First-principles data

RbLaPo2 [#166] / r²SCAN+rVV10 / La–Po nearest-neighbor distance: 3.32 angstrom / Rb–Po nearest-neighbor distance: 3.71 angstrom
PuMgSbI [#166] / r²SCAN+rVV10 / Mg–Sb nearest-neighbor distance: 2.81 angstrom / Pu–I nearest-neighbor distance: 3.23 angstrom
CuAm3GeS7 [P63] / DFT (r2SCAN) / Ge–S nearest-neighbor distance: 2.18 angstrom / Cu–S nearest-neighbor distance: 2.22 angstrom / Am–S nearest-neighbor distance: 2.80 angstrom
Na4MgH6 [Cc] / DFT (r2SCAN) / Mg–H nearest-neighbor distance: 1.86 angstrom / Na–H nearest-neighbor distance: 2.15 angstrom
Y2Pd2Pb [#127] / DFT (r2SCAN) / shortest Pd–Pd distance: 2.76 angstrom / Y–Pd nearest-neighbor distance: 2.88 angstrom / Pd–Pb nearest-neighbor distance: 3.09 angstrom
K6InS4Cl [P63mc] / r²SCAN+rVV10 / In–S nearest-neighbor distance: 2.46 angstrom / K–Cl nearest-neighbor distance: 2.98 angstrom / K–S nearest-neighbor distance: 3.21 angstrom
MgIn2Se4 [#121] / r²SCAN+rVV10 / Mg–Se nearest-neighbor distance: 2.58 angstrom / In–Se nearest-neighbor distance: 2.60 angstrom
Mg5Rh6Zn [#71] / DFT (r2SCAN) / Rh–Zn nearest-neighbor distance: 2.61 angstrom / Mg–Rh nearest-neighbor distance: 2.64 angstrom
Fr2AsBr5 [#107] / r²SCAN+rVV10 / As–Br nearest-neighbor distance: 2.37 angstrom / Fr–Br nearest-neighbor distance: 3.77 angstrom
Ba3SrRe2N6 [#164] / DFT (r2SCAN) / Re–N nearest-neighbor distance: 1.78 angstrom / Sr–N nearest-neighbor distance: 2.57 angstrom / Ba–N nearest-neighbor distance: 2.75 angstrom
Cd2PbAs2 [P-3m1] / r²SCAN+rVV10 / Cd–As nearest-neighbor distance: 2.72 angstrom / Pb–As nearest-neighbor distance: 3.12 angstrom
C4H12N2O8SeU [C2/m] / r²SCAN+rVV10 / H–C nearest-neighbor distance: 1.09 angstrom / N–O nearest-neighbor distance: 1.22 angstrom / N–C nearest-neighbor distance: 1.49 angstrom / O–Se nearest-neighbor distance: 1.69 angstrom / U–O nearest-neighbor distance: 1.79 angstrom